compound & symmetry & system & theory & remark & result & lab value \\
\hline
K2TeBr4I2 & I4/m, tetragonal & Bi_Te defect, sublattice concentration 1/4 & HSE06 & doubtful: it includes the strain energy of another functional's geometry & substitution energy -0.56 eV & - \\
HfZrBi & I4mm & (110) surface, 10.6 Å film & PBEsol & - & surface formation energy 1.33 J/m² & - \\
Cd2SnGeAs4 & I-4, tetragonal & (100) surface, film thickness 12.0 Å & r²SCAN & - & E_vac − E_VBM 4.92 eV & - \\
CaRuIrSi2 & I-4m2, tetragonal & (100) surface, film thickness 8.2 Å & rev-vdW-DF2 & doubtful: it includes the strain energy of another functional's geometry & surface formation energy 2.13 J/m² & - \\
Pd7Te & Fm-3m & Pt substituting for Pd (next to 10 Pd and 2 Te), 3.57% Pt & r²SCAN & - & D(E) averaged from about 0.4 eV below to about 0.4 eV above EF 1.198 states/eV per atom & - \\
La2PdCuGe2 & P-6m2 & neutral Cu vacancy, 24-atom cell, from the pure elements & SG4 & doubtful: it includes the strain energy of another functional's geometry & E_f 1.14 eV & - \\
Mg5Pt4Zn4 & P-1, triclinic & neutral Pt_Zn defect, 26-atom supercell, referenced to the pure elements & r²SCAN & - & E_f -0.37 eV & - \\
tetragonal GeO2 & - & - & HSE06 & - & calculated bandgap energy 3.69 eV & band gap 4.68 eV (rutile) \\